| Formula | Space group | Case | Method | Result |
|---|---|---|---|---|
| orthorhombic NiPtMnFe | Pmmm | - | PBEsol | longest center-to-vertex distance in the Ni coordination polyhedron 2.595 Å |
| monoclinic Ni₃PdPt₄Si₈ | Pm | biaxial ε_∥ = -0.8%, (001) plane | LDA | longest center-to-vertex distance in the Ni coordination polyhedron 2.833 Å; strain perpendicular to the (001) plane 0.834 % |
| orthorhombic NiPdSi₂ | Pmn2₁ | uniaxial strain ε = -1.5% along [010] | PBE | longest center-to-vertex distance in the Ni coordination polyhedron 2.829 Å; average transverse strain 0.489 % |
| PtNi3GeSi3 | Pm | +1% uniaxial strain along [100] | r²SCAN | longest center-to-vertex distance in the Ni coordination polyhedron 2.848 Å; average transverse strain -0.312 % |
| monoclinic NiPt₂IrSi₄ | Pm | biaxial ε_∥ = -3%, (001) plane | PBEsol | longest center-to-vertex distance in the Ni coordination polyhedron 2.899 Å; strain perpendicular to the (001) plane 2.902 % |
| orthorhombic Sn₂Cu₃Ni₃ | Pmm2 | biaxial ε_∥ = +2%, (100) plane | r²SCAN | longest center-to-vertex distance in the Ni coordination polyhedron 2.795 Å; strain perpendicular to the (100) plane -1.780 % |
| weberite-type AlNiNa₂F₇ | - | - | PBEsol | longest center-to-vertex distance in the Ni coordination polyhedron 1.980 Å |
| Ni8SiGe7 | Pm | +0.8% biaxial strain in the (001) plane | PBEsol | longest center-to-vertex distance in the Ni coordination polyhedron 2.871 Å; strain perpendicular to the (001) plane -0.860 % |
| monoclinic Ni₃PtSi₄ | Pm | biaxial ε_∥ = -1.6%, (001) plane | PBEsol | longest center-to-vertex distance in the Ni coordination polyhedron 2.842 Å; strain perpendicular to the (001) plane 1.716 % |
| monoclinic Cu₃NiPt₂ | Cm | biaxial ε_∥ = -2%, (001) plane | PBEsol | longest center-to-vertex distance in the Ni coordination polyhedron 2.830 Å; strain perpendicular to the (001) plane 1.609 % |
| monoclinic NiPt₂CoSi₄ | Pm | under 6 GPa | r²SCAN | longest center-to-vertex distance in the Ni coordination polyhedron 2.816 Å; volume change -2.791 % |
| monoclinic Ni₄ZrSrP₄ | C2/m | under 3 GPa | PBEsol | longest center-to-vertex distance in the Ni coordination polyhedron 2.332 Å; volume change -1.813 % |
| orthorhombic NiPdGe₂ | Pmn2₁ | - | PBE | longest center-to-vertex distance in the Ni coordination polyhedron 2.981 Å |
| NiSi | Pmmn | +1.2% biaxial strain in the (001) plane | PBE | longest center-to-vertex distance in the Ni coordination polyhedron 2.697 Å; strain perpendicular to the (001) plane -0.614 % |
| CoPtPdNi | Pm | -1% biaxial strain in the (001) plane | PBEsol | longest center-to-vertex distance in the Ni coordination polyhedron 2.701 Å; strain perpendicular to the (001) plane 1.195 % |
| Pt2Ni2GeSi3 | Pm | +2.4% uniaxial strain along [001] | PBE | longest center-to-vertex distance in the Ni coordination polyhedron 2.965 Å; average transverse strain -0.740 % |
| orthorhombic NiCoFe₂B₂ | Pma2 | biaxial ε_∥ = +1.5%, (001) plane | PBEsol | longest center-to-vertex distance in the Ni coordination polyhedron 2.693 Å; strain perpendicular to the (001) plane -1.153 % |
| monoclinic NiTa₃Si₄ | Pm | biaxial ε_∥ = -4.5%, (001) plane | PBEsol | longest center-to-vertex distance in the Ni coordination polyhedron 3.245 Å; strain perpendicular to the (001) plane 8.596 % |
| orthorhombic Ni₃PdFe₂Mn₂ | Pmmm | uniaxial strain ε = +0.75% along [010] | PBE | longest center-to-vertex distance in the Ni coordination polyhedron 2.697 Å; average transverse strain -0.269 % |
| Pt3NiSi4 | Pmc21 | -1.5% biaxial strain in the (001) plane | PBE | longest center-to-vertex distance in the Ni coordination polyhedron 2.882 Å; strain perpendicular to the (001) plane 1.441 % |
| monoclinic NiPt₇Ge₂Si₆ | Pm | uniaxial strain ε = +0.8% along [100] | LDA | longest center-to-vertex distance in the Ni coordination polyhedron 2.861 Å; average transverse strain -0.267 % |
| monoclinic Ni₂NbSc | Pm | uniaxial strain ε = +3% along [001] | PBE | longest center-to-vertex distance in the Ni coordination polyhedron 3.062 Å; average transverse strain -1.155 % |
| Co3NiSi8 | C2/m | -1% biaxial strain in the (001) plane | PBEsol | longest center-to-vertex distance in the Ni coordination polyhedron 2.333 Å; strain perpendicular to the (001) plane 1.086 % |
| orthorhombic Ni₇Pd | Pmmm | biaxial ε_∥ = +0.75%, (001) plane | PBE | longest center-to-vertex distance in the Ni coordination polyhedron 2.823 Å; strain perpendicular to the (001) plane -0.626 % |